DFT results

PBEsol + spin-orbit coupling run on Pt4Si [P4/nmm] finished: T_c (μ* = 0.10) = 0.00 K, T_c (μ* = 0.16) = 0.00 K
r2SCAN run on C15 Mg2Th finished: T_c (μ* = 0.10) = 2.3 K, T_c (μ* = 0.16) = 1.2 K
r2SCAN run on NiIrZn2 [P4/mmm] finished: T_c (μ* = 0.10) = 0.00 K, T_c (μ* = 0.16) = 0.00 K
r2SCAN run on IrSr2 [#225] finished: T_c (μ* = 0.10) = 0.61 K, T_c (μ* = 0.16) = 0.13 K